regular Si-Si bond with added H and OH near the interface of Si4O5N2 on Si(001), Si side of interface 1, d = 1.0 Å; DFT-r2SCAN (remark: one site in one model; a lower structure may be missing; not checked against measurements); reaction energy for passivation exchanging atoms with gas-phase H2 and O2, Fermi level at mid-gap of Si, exothermic negative: -3.27 eV; passivation reaction energy (negative if exothermic) from H2O (Fermi level at mid-gap of Si): -0.79 eV